DFT results

Crystal	Space group	System	Theory	Calculated smallest direct gap [eV]
β-Li2SO4	P21/c	-	r2SCAN meta-GGA	6.951
Be2Zn2SeSTe2	P3m1	-	HSE06@PBE	1.881
YIn2AlO6	R3	lattice fixed to that of ScIn2AlO6	B3LYP	5.104
MgZnSnGeO6	R3	at 6 GPa	RPBE	2.933